r2SCAN-D4/SMD//B3LYP-D4 predicts that the aqueous acid etch step on an oxidized Ti nitride surface (cluster TiF<sub>3</sub>-NHTi(OH)<sub>3</sub>, Ti-N bond hydrolyzed with H<sub>3</sub>O⁺) (1 M etchant, +3 explicit H2O, hydrolytic cleavage) (remark: this method missed its lab check; includes the metal's uptake of water; the metal may hold too few waters; forms with a further bridge, which can be much lower, were left out) has a Gibbs free energy of association of the separated reactants into the reactant complex at 25 °C of -77.6 kJ mol⁻¹, a Gibbs energy of the transition state relative to the separated reactants (Ti-N breaking and H transfer, 25 °C) of -46.6 kJ mol⁻¹ and a Gibbs free energy of the product complex relative to the separated reactants at 25 °C of -143.7 kJ mol⁻¹.
LC-ωPBE-D3(BJ)/SMD//B3LYP-D4 gives the aqueous cleavage of the Si-Si bond of Si(SiH3)(OH)2-SiH3 (a cluster model of silicon) by HF2⁻ (2 further explicit waters, etchant at 1 mol/L, associative path) (remark: this method missed its lab check) a Gibbs free energy of association of the separated reactants into the reactant complex at 25 °C of 11.5 kJ mol⁻¹, a first transition-state Gibbs energy referenced to infinitely separated reactants (silicon–fluorine bond formation and 2 hydrogen transfers, 25 °C) of 49.6 kJ mol⁻¹, a ΔG(INT1, adduct) at 25 °C relative to separated reactants of 33.3 kJ mol⁻¹, a Gibbs energy change from the separated reactants to transition state 2 (Si–Si bond scission) at 25 °C of 74.2 kJ mol⁻¹, a ΔG(IM2) relative to isolated reactants (bond cleaved, new group on central atom, T = 25 °C) of 56.2 kJ mol⁻¹ and a Gibbs free energy of the product complex relative to the separated reactants at 25 °C of -98.4 kJ mol⁻¹.
ωB97M-V/SMD//B3LYP-D4 predicts that Sn(OH)–OSnOH + H2O (aqueous Sn–O cleavage, SnO cluster model) (extra explicit H2O: 3, medium: pure water, reaction: hydrolysis) (remark: this method missed its lab check; includes the metal's uptake of water; the metal may hold too few waters; forms with a further bridge, which can be much lower, were left out) has a Gibbs free energy of association of the separated reactants into the reactant complex at 25 °C of -76.0 kJ mol⁻¹ and a Gibbs free energy of the product complex relative to the separated reactants at 25 °C of -60.4 kJ mol⁻¹.
LC-ωPBE-D3(BJ)/SMD//B3LYP-D4 gives the aqueous cleavage of the Ge-O bond of Ge(GeH3)3-OGeH3 (a cluster model of germanium's native oxide) by acid hydrolysis with H3O⁺ (3 additional explicit H₂O, etchant at 1 mol L⁻¹, associative reaction path) (remark: this method missed its lab check) a Gibbs free energy of association of the separated reactants into the reactant complex at 25 °C of 14.2 kJ mol⁻¹, a G<sub>rel</sub> of the intermediate (adduct, 25 °C, separated reactants as reference) of 24.2 kJ mol⁻¹, a free energy of the second transition state (Ge–O bond breaking and hydrogen transfer) with respect to the isolated reactants at 25 °C of 20.2 kJ mol⁻¹ and a Gibbs free energy of the product complex relative to the separated reactants at 25 °C of 18.3 kJ mol⁻¹.